First-principles data

At the PBEsol level, CoFeSb in P4/nmm shows a bulk modulus of 112 GPa.

According to HSE12, Ti3GaB in Pm-3m has a bulk modulus of 150 GPa.

According to PBEsol, NbMo6 in R-3m has a bulk modulus of 267 GPa.

According to Stillinger-Weber (force field), CdZn6Se7 in R3m has a bulk modulus of 63 GPa.

At the PET-OMAD-S (machine-learned potential) level, Ca2V2O7 (calcium pyrovanadate) in C2/m shows a bulk modulus of 75 GPa.

At the PBEsol level, Zr4In3 in P6/mmm shows a bulk modulus of 108 GPa.

According to PBEsol, ordered Cs1.5Rb0.5AuSb in Pm has a bulk modulus of 15 GPa.

According to PBEsol, InAlS3 in R3c has a bulk modulus of 88 GPa.